trigonal AgF6PtTl (space group P312, no. 149) by DFT-r2SCAN -> ΔH_f -1.62 eV/atom
tetragonal NiPRh (space group P4/nmm, no. 129) by TM -> ΔH_f -0.73 eV/atom
cubic F3SrTl (space group Pm-3m, no. 221) by DFT-HSE06 -> E_onset (α = 10 μm⁻¹) 6.057 eV, reflectivity R(λ = 589 nm) 4.970 %, n(589 nm) 1.574, extinction coefficient κ (λ = 589 nm) 0.000, n(193 nm) 2.093, extinction coefficient κ (λ = 193 nm) 0.260
cubic O3SrTa by DFT-PBEsol -> computed E_g 0.00 eV